[HSE06 hybrid DFT] wurtzite AlN in P63mc, Si on Al's site next to a vacancy of N, charge +1, spin 1/2, about Cs symmetry, nucleus: N with 1 Si at 1.80 Å and 3 Al at 1.91 to 1.94 Å, 1.8 Å from the atom with the most spin: principal component of A(¹⁴N) with the smallest absolute value = 16.1 MHz, ¹⁴N A-tensor eigenvalue of intermediate magnitude = 16.4 MHz, ¹⁴N HFC tensor principal value of greatest magnitude = 23.5 MHz, core-polarization contribution to the ¹⁴N isotropic hyperfine coupling constant = -1.96 MHz